{"formula": "bcc Mo Σ23 asymmetric GB (40.5°, (5 -14 3)/(-5 -13 6)) with an interstitial C atom", "case": "site ranked 1 of 82 from the most stable by a learned potential, 0.66 solute atoms per nm²", "xc": "DFT-r2SCAN", "d_min(C-Mo) [Å]": 2.16, "Bader charge of the C solute [e]": -1.53, "Voronoi volume of the carbon solute atom [Å3]": 10.2}